DFT results

1. H6LiNa2Rh (P-3m1, #164): r2SCAN+rVV10 mass density 2.38 g/cm^3, E_hull (compound itself excluded from the hull) 0 meV atom⁻¹, cohesive energy (E_coh) 2.80 eV/atom